DFT results

Within r²SCAN on r²SCAN+rVV10 geometries, a surface Hf atom (bonded to 6 O, and to N of the adsorbate; 1.0 Å below the adsorbate-free surface's top heavy atom; one of 2 alike) beside intact adsorbed Hf(NMe2)4 on hydroxylated monoclinic HfO$_2$ (001) facet with 7.6 μ-OH groups per nm² (coverage 0.95 × 10¹⁴ cm⁻²) (remark: at best metastable, as a reacted form is lower) is found to have a Bader charge of Hf (ground state) of 2.63 e, a Bader charge of Hf (with the core hole, counting its charge) of 2.75 e and a range of the initial-state Hf 4f7/2 shifts over the like atoms (highest less lowest) of 0.33 eV.